Computed values

formula  space group  theory  largest magnetic moment from the spin density integrated over an atomic sphere [μ_B]
YCrIrO6 (yttrium chromium iridium oxide)  P-31c, No. 163  r2SCAN+U  2.23
FeB2  Pmmn  r²SCAN  0.46